First-principles data

r2SCAN-D4//ωB97X-D3(BJ) gives the gas-phase conversion of MoF₆ to MoBrF₅ via protonolysis by HBr with release of HF (remark: the same calculation in ωB97M-V missed its lab check on activation energies; part of the path wasn't followed, so the barrier may be higher) a ΔH‡(298 K) relative to separated reactants on the singlet surface of 76.7 kJ mol⁻¹.
ωB97M-V/C-PCM//B3LYP-D4 gives the aqueous oxidation of the Si-H bond of Si(SiH3)2(OH)-H (a cluster model of silicon) by H2O2 with HF (3 further explicit waters, etchant at 1 mol/L, its parts already together, multistep oxidation) (remark: this method missed its lab check; the change with temperature is unreliable) a log10 of the Eyring rate constant per bond (s⁻¹) at 80 °C and 1 M preassociated etchant of -6.6.